DFT results

Within ωB97M-V//r2SCAN+rVV10, the reaction Ga(CH3)3(g) + NH2* → NH(Ga(CH3)2)* + CH4(g) (exchange with a surface group; the two bonds swap partners) at a surface Al atom on otherwise bare AlN(10-10) (with an H-terminated N neighbour, 1.23 nm² supercell) (remark: not checked against measurements; other bonds change too; the reference surface relaxed to a lower form; the surface rearranged as it relaxed) is found to have an activation barrier (from an intermediate) of 1.94 eV, a transition-state energy (relative to the separated reactants) of -1.15 eV and a reverse barrier (from an intermediate) of 1.70 eV.

H3PO4-mediated Si–N bond cleavage in the Si(NHSiH3)(NH2)2-NH2 cluster model of SiN_x in water (associative attack at 1 molar etchant, with 3 more water molecules included explicitly) was studied in LC-ωPBE-D3(BJ)/SMD//B3LYP-D4 (remark: this method missed its lab check; ωB97M-V's Si-N barriers are far below those from measured etch rates), where its Gibbs energy barrier at 25 °C (largest rise from the reactants or any minimum reached first, even off the path) equals 42.8 kJ/mol.

Within RPBE, Al3 Ru2 (I4/mmm, #139) (Os2Al3-type crystal, [100] shear loading on (010), cell otherwise free to relax) is found to have a true shear stress (at 21% shear strain) of 19.6 GPa.

S_i at the 90° Shockley partial in elemental silicon (Fd-3m, #227) (Burgers vector 1/6⟨112⟩, line along ⟨110⟩, glide plane (111), core structure: glide set, with the single-period reconstruction, one defect per 15.4 Å of line) was studied in r2SCAN meta-GGA, where its distance from S to its nearest atom (at the core, charge 0) equals 2.11 Å, its Löwdin charge of S (at the core, charge 0) equals -0.22 e, its distance of its best site from the core's centre (charge 0) equals 1.2 Å and its excess Voronoi volume of its best site in the clean core (charge 0) equals 1.2 %.

Within transition-state theory on r2SCAN+rVV10 with PBEsol's prefactor, a single Au adatom at a square-microfacet (A-type) step on the Pd(111) surface (remark: this method missed its lab check on barriers; the slab's magnetism may be an artefact) is found to have a rate per path of hopping on the terrace (25 °C) of 8.4e+09 s⁻¹ and a rate per path of hopping on the terrace (100 °C) of 2.3e+10 s⁻¹.

Within r2SCAN meta-GGA, an O atom (bonded to 2 In and 2 Zn at 1.92 to 2.41 Å) in amorphous In-Ga-Zn oxide (In:Ga:Zn = 2:1:3) (defect-free, quenched sample 3) (remark: such values missed their lab check; a learned potential made the glass) is found to have a quadrupole coupling C_Q of ¹⁷O of -4.12 MHz and a field-gradient asymmetry η of 0.47.

Within LAK on r2SCAN geometries, a Zn atom (bonded to 5 O; to 4 O without the defect; 3.96 Å from the defect) at an O vacancy (charge 0; the missing O was bonded to 1 In and 3 Zn; nearest metals Zn at 1.5 Å, Zn at 1.7 Å, Zn at 1.8 Å, In at 2.8 Å and In at 2.9 Å) in amorphous indium-zinc oxide (1:2 In:Zn) (remark: such values missed their lab check; a learned potential made the glass) is found to have a quadrupole coupling C_Q of ⁶⁷Zn of -21.5 MHz.

Within ωB97M-V/SMD//B3LYP-D4, the fifth transition state in the aqueous oxidation of the Ge-Sn bond of GeF3-SnH3 (a cluster model of GeSn) by HO2⁻ (3 further explicit waters, etchant at 1 mol/L, multistep oxidation; at this point: Ge-O forms, O-O breaks and H transfer) (remark: probably too high, as this functional overestimates saddles with a long O-O bond) is found to have a Ge-Sn Wiberg bond order (bond to the leaving group) of 0.13, an intrinsic atomic orbital charge on the central Ge of 1.19 e, an intrinsic atomic orbital charge on the leaving Sn of 0.99 e and a Ge-O Wiberg bond order (forming bond) of 0.54.

Within r2SCAN meta-GGA, Sn on Ta's site in amorphous Ta40W35Si25 (mean over sites) (remark: a learned potential made the glass) is found to have a Bader charge of Sn of -0.02 e, a Bader volume of Sn of 17.7 Å³, a magnetic moment of Sn of 0 μB and a distance from Sn to its nearest atom of 2.67 Å.

A recoiling W atom in WSe2 (2H polytype, bonded to 6 Se, 150-atom cell at 0 K, at r2SCAN+rVV10's lattice, kicked along [-1 0.5 0.5 0.29], 24° from pointing at a bonded neighbour, on a line that passes 1.0 Å from the Se atom 2.3 Å ahead) was studied in r2SCAN molecular dynamics (remark: not checked against measurements), where its energy stored in the relaxed damage (after a recoil of 35.7 eV) equals 14.31 eV.

Y(Ge) in α-quartz germanium(IV) oxide (P3121, #152) (charge +1, spin 1, about C1 symmetry, nucleus: Ge with 4 O at 1.72 to 1.81 Å, 4.04 Å from the atom with the most spin) was studied in r2SCAN on HSE06 geometries (remark: a lower, rearranged state exists; the ground state is unsure; the isotropic part lacks core polarization), where its isotropic ⁷³Ge hyperfine coupling a equals 9.23 MHz and its axial ⁷³Ge hyperfine coupling b (A∥ = a + 2b) equals 0.22 MHz.

Within rev-vdW-DF2, the reaction CH3NCH2* → CH3NCH* + H* on Pt(111) is found to have a C-H distance in the transition state (breaking bond) of 1.30 Å, a magnitude of the transition state's imaginary frequency (rigid slab) of 269 cm-1, a net Bader charge on the adsorbate in the transition state of 0.03 e and a zero-point correction to the forward barrier of -0.17 eV.